Calculations on Y2Ir3PdGe4 (P-4m2) with r2SCAN meta-GGA yield a N(EF) with SOC of 0.46 per eV per atom.
Calculations on YZnGa2 (Cmcm) with r2SCAN meta-GGA yield a R(450 nm) of 57 %, a R(550 nm) of 58 %, a R(633 nm) of 57 % and a R(650 nm) of 57 %.
With r2SCAN meta-GGA, we obtain for Li2PaPuO6 (R-3) a magnitude of the Pu spin magnetic moment with spin-orbit coupling of 2.56 μB and a net spin moment with SOC of 2.84 μB per formula unit.
Calculations on InPS4 (P-42c) with r2SCAN+SOC yield a VB spin splitting of 0.00 meV and a spin splitting of the conduction band of 0.00 meV.
With r2SCAN meta-GGA, we obtain for TaO2F (Imma) a single-crystal elastic constant C11 of 270 GPa, a single-crystal elastic constant C12 of 57.8 GPa, a single-crystal elastic constant C13 of 185 GPa, a single-crystal elastic constant C22 of 596 GPa, a single-crystal elastic constant C23 of 55.3 GPa and a single-crystal elastic constant C33 of 255 GPa.
With r2SCAN meta-GGA, we obtain for HfZrPt (P4/mmm) a single-crystal elastic constant C11 of 255 GPa, a single-crystal elastic constant C12 of 111 GPa, a single-crystal elastic constant C13 of 122 GPa, a single-crystal elastic constant C33 of 177 GPa, a single-crystal elastic constant C44 of 78.3 GPa and a single-crystal elastic constant C66 of 63.7 GPa.
Calculations on Ca3LaPt8 (P3m1) with r2SCAN meta-GGA yield a mean Bader atomic volume of calcium of 12.8 Å^3, a mean Bader atomic volume of lanthanum of 19.8 Å^3 and a mean Bader atomic volume of platinum of 21.4 Å^3.
Calculations on TiTa2Si (Cmcm) with r2SCAN meta-GGA (remark: metallic, and in good metals electrons carry most of the heat) yield a Pugh ratio (K/G) of 2.65, a longitudinal sound velocity of 5.00 km s⁻¹, a shear-wave speed cs of 2.51 km s⁻¹, a mean sound speed of 2.81 km s⁻¹, a TD of 327 K and a glass limit of κ_lat of 0.85 W/m·K.
Calculations on FeNi5Al4 (P4/mmm) with r2SCAN meta-GGA yield an iron 3d occupation number per atom of 6.5, an occupied Fe 3d band center relative to the Fermi level of -3.66 eV, a nickel 3d occupation number per atom of 8.9, an occupied Ni 3d band center relative to the Fermi level of -2.43 eV, an aluminum 3p occupation number per atom of 2.4 and an occupied Al 3p band center relative to the Fermi level of -4.57 eV.
With r2SCAN+rVV10, we obtain for CsTa2S4 (Pnnm) a cesium 5p occupation number per atom of 6.0, an occupied Cs 5p band center relative to the Fermi level of -9.61 eV, a tantalum 5d occupation number per atom of 3.9, a sulfur 3p occupation number per atom of 4.6 and an occupied S 3p band center relative to the Fermi level of -3.71 eV.
Calculations on Pu3Pd4 (R-3) with r2SCAN meta-GGA yield a magnitude of the Pu spin magnetic moment with spin-orbit coupling of 4.63 μB and a net spin moment with SOC of 15.31 μB per formula unit.
With r2SCAN meta-GGA, we obtain for Pd4CuGaP (P4/mmm) a palladium 4d occupation number per atom of 9.2, an occupied Pd 4d band center relative to the Fermi level of -3.83 eV, a copper 3d occupation number per atom of 9.7, an occupied Cu 3d band center relative to the Fermi level of -3.11 eV, a gallium 4s occupation number per atom of 1.2 and an occupied Ga 4s band center relative to the Fermi level of -7.34 eV.
With r2SCAN+rVV10, we obtain for CaAg2GeSe4 (I222) a Pugh ratio (K/G) of 3.75, a longitudinal sound velocity of 3.19 km s⁻¹, a shear-wave speed cs of 1.42 km s⁻¹, a mean sound speed of 1.60 km s⁻¹, a TD of 164 K and a glass limit of κ_lat of 0.40 W/m·K.
Calculations on La2SbP (R-3m) with r2SCAN+rVV10 yield a ρλ along the worst axis of 203 ×10⁻¹⁶ Ω m².
Calculations on LuSeF (Pnma) with r2SCAN shifted to the HSE06 gap yield a refractive index along the a axis at 589 nm of 2.43, an index of refraction for b-polarized light (589 nm) of 2.20 and a refractive index n in the crystallographic c direction at λ = 589 nm of 2.25.
Calculations on C4H16Cl2CuN4O8 (P-1) with r2SCAN+U+rVV10 yield an on-site magnetic moment m_Cu of 0.65 μB.